Calculated properties

Formula; Case; Method; Remark; Result
an O vacancy with added S near the interface of amorphous SiO2 on amorphous InGaZnO4 (model 2); 6.6 Å into the amorphous InGaZnO4 from interface 1; HSE06; one site in one model; "total spin moment in charge state 0 0.00 μ_B; nearest-neighbour distance of the S atom (S–Ga), q = 0 2.235 Å; IAO charge on the sulfur atom (q = 0) -0.22 e"
substitutional C at the Si site near the interface between SiO2 and the polar faces of 4H-SiC; 1.4 Å into the 4H-SiC from interface 2, the C face, (000-1), of 4H-SiC against SiO2, at a site bonded to 4 C; HSE06; one site in one model; "total spin moment in charge state -2 0.00 μ_B; nearest-neighbor distance of the C atom, to C, charge state -2 1.642 Å; IAO charge on the carbon atom (q = -2) 0.10 e"